Computed values

When SSeZn2 [P-4m2, No. 115] is calculated with SevenNet-l3i5+D3(BJ) (machine-learned potential), the energy of mixing from ZnS and ZnSe in the F-43m structure is 8.573 meV/atom.

We ran r2SCAN+rVV10 on the (010) Ag2Ni3Sn2 surface [Cm, No. 8] (d_slab = 6.0 Å) and found that its density of states within about 0.2 eV of the Fermi level is 0.676 states/eV per atom.

We ran MACE-MPA-0 (machine-learned potential) on the (010) surface of Al6As2PSb3 [Cm] (12.5 Å film) and found that its surface energy is 0.5 J/m².

When Br6CsK2Rb3 [Cmmm, No. 65] is calculated with PBE, the static dielectric constant is 11.